According to r2SCAN+U, K$_2$Cu$_3$Ge$_5$O$_{14}$ (P$\bar{1}$) has a lowest optical phonon frequency of 68 cm⁻¹. According to r2SCAN+rVV10, InSbTe$_3$ (R3m) has a lowest optical phonon frequency of 38 cm⁻¹ and an ω$_{max}$(Γ) with LO–TO splitting of 170 cm⁻¹. According to r²SCAN, NiGeO$_3$ (R$\bar{3}$) has a lowest optical phonon frequency of 179 cm⁻¹. At the r²SCAN level, Rb$_3$ScV$_2$O$_8$ (P$\bar{3}$m1) shows a lowest optical phonon frequency of 43 cm⁻¹ and a spectral width with ε′ < 0 between 770 and 1250 cm⁻¹ of 49.9 cm⁻¹.